At the DFT (PBE) level, ordered CeSn0.5Si0.5O4 (I-4m2) (biaxial ε_∥ = +1%, (110) plane) shows a cell parameter a of 7.165 Å, a lattice parameter c of 6.721 Å, a volumetric mass density of 5.344 g/cm^3, an average nearest-neighbor distance of 1.892 Å, a shortest bond length from Ce to its first coordination sphere of 2.222 Å and a longest Ce–neighbour distance in the first coordination sphere of 2.412 Å. According to DFT (PBEsol), fluorite-type PtAl2 (Fm-3m) has a c44 of 46.21 GPa. At the DFT (PBE) level, AgFe (R-3m) shows an atomic volume of 15 A^3/atom. According to GFN1-xTB (tight binding), NbReSe8W2 (Pmm2) (remark: doubtful: it relaxed to a cell whose proportions differ from the given one's by over 8%) has an incompressibility of 52 GPa.